Calculated properties

NbMoGa6 (P4/mmm, no. 123)
functional: HSE06
lowest optical phonon frequency at Γ (imaginary shown as negative): 92.94 cm^-1

Zr5VC6 (C2/m, no. 12), biaxial ε_∥ = -2.25%, (001) plane
functional: r2SCAN
largest Zr–ligand distance in the first coordination shell: 2.366 angstrom
ε_⊥ (normal to the (001) plane): 1.183 %

K2MnGeF6 (R-3), +2% biaxial strain in the (0001) plane
functional: mBJ
magnetic moment per atom: 0.50 μB/atom

SiC (P3m1, no. 156), [1-100] axis strained uniaxially by -1%
functional: PBEsol
strong optical absorption onset E_onset at 10 μm⁻¹: 4.480 eV
589 nm reflectivity: 22.94 %
n at 589 nm: 2.839
extinction coefficient at 589 nm: 0.000
n at 193 nm: 3.998
extinction coefficient at 193 nm: 2.022
experiment: unstrained SiC (hexagonal (moissanite), P63mc): refractive index = 2.65 (single crystal)

InSeBr (P63mc, no. 186)
functional: vdW-DF3-opt2
lowest optical phonon frequency at Γ (imaginary shown as negative): 21.19 cm^-1

CrCd3Te4 (P-43m, no. 215), using the CrCu3Te4 cell parameters
functional: PBEsol
mean distance to the closest neighbouring atom: 2.715 angstrom
⟨d⟩ from the Cd site to its 4 NNs: 2.688 angstrom

CClN (I4mm)
functional: DSH
calculated minimum direct band gap: 9.945 eV

Pb3SeTe2 (Cmmm)
functional: PBEsol
DOS within ~0.2 eV of E_F: 0.569 states/eV per atom